## diamond (Fd-3m) with Sb on 0.781% of the C sites (1.4×10²¹ cm⁻³), periodic array of neutral dopants, at the undoped r2SCAN lattice
r²SCAN results
mean normal strain (ε_xx + ε_yy + ε_zz)/3 on freeing the cell: 0.859 %
(Δa/a)/N_dopant: 6.20 Å3

## GaP (gallium phosphide), Co atom occupying a Ga lattice site (CoGa), net spin 2 μB at charge 0 and 3 μB at charge -1
HISS results
remark: depends on the cell's size; from an extrapolated curve; such values missed their lab check
lattice relaxation energy in charge state 0, starting from the relaxed structure of charge state -1: 0.06 eV
S_HR in charge state 0, from the geometry of charge state -1: 2.1

## Si2Cl6 adsorbed on single-layer WS2 without a substrate, coverage 0.72 per nm², intact
r²SCAN+rVV10 results
energy cost of deforming the surface to its adsorbed geometry: 0.00 eV
adsorbate distortion energy: 0.07 eV
E_int between the deformed adsorbate and surface: -0.54 eV
nonlocal correlation contribution to the adsorption energy (dispersion): -0.44 eV

## ZnO (zinc oxide), Pd atom occupying a Zn lattice site (PdZn), charge -1, spin 1/2, about Cs symmetry
DD-PBE0 on HSE06 geometries results
spin population summed over all O atoms: 0.21 electrons
spin population summed over all Pd atoms: 0.76 electrons
spin population summed over all Zn atoms: 0.03 electrons